Task: estimate the MACE-MPA-0 (machine-learned potential) result for Ni substituting for Zn (site 1 of 4) in Ti3NbZn8 [P3m1] (1 in 24).
Answer: ΔE_sub -0.1 eV

Task: estimate the r2SCAN+rVV10 result for calcium on the indium site in delafossite copper indium oxide [No. 166] (1/7 substitution).
Answer: ΔE_sub -2.4 eV

Q: What does WC give for Cl substituting for S in CsCu3S2 [P-3m1] (1 in 12) (remark: doubtful: it includes the strain energy of another functional's geometry)?
A: The ΔE_sub is 1.3 eV.

Q: What does optB88-vdW give for Pd substituting for Si (site 3 of 3) in 6H-SiC [P63mc] (1 in 24) (remark: doubtful: it includes the strain energy of another functional's geometry)?
A: The ΔE_sub is 4.8 eV.

Q: What does PET-OMAD-S (machine-learned potential) give for arsenic on the tellurium site in tetragonal Cu2CdGeTe4 [No. 121] (1/16 substitution)?
A: The ΔE_sub is 0.4 eV.

Q: What does r2SCAN give for antimony on the sulfur site (site 1 of 2) in triclinic GaPO2S2 [No. 1] (1/12 substitution)?
A: The ΔE_sub is 2.3 eV.

Q: What does r2SCAN+D3(BJ) give for strontium on the molybdenum site in monoclinic MoAl5 [No. 15] (1/6 substitution)?
A: The ΔE_sub is 4.7 eV.

Task: estimate the r2SCAN result for germanium on the aluminum site (site 1 of 2) in tetragonal TiNbAl2 [No. 119] (1/18 substitution).
Answer: ΔE_sub -0.2 eV

Task: estimate the PBEsol result for Co substituting for Ir in IrNiCu2Al4 [Cmm2] (1 in 4).
Answer: ΔE_sub 0.8 eV

Q: What does r2SCAN give for phosphorus on the germanium site in cristobalite-type germanium dioxide [No. 92] (1/8 substitution) (remark: doubtful)?
A: The ΔE_sub is 0.2 eV.

Q: What does MACE-MPA-0 (machine-learned potential) give for nickel on the platinum site (6-fold site) in cubic PuPt5 [No. 216] (1/20 substitution) (remark: not the ground state)?
A: The ΔE_sub is -0.1 eV.

Task: estimate the PBEsol result for nitrogen on the carbon site (site 1 of 4) in orthorhombic Si8C7Ge [No. 38] (1/14 substitution).
Answer: ΔE_sub -0.8 eV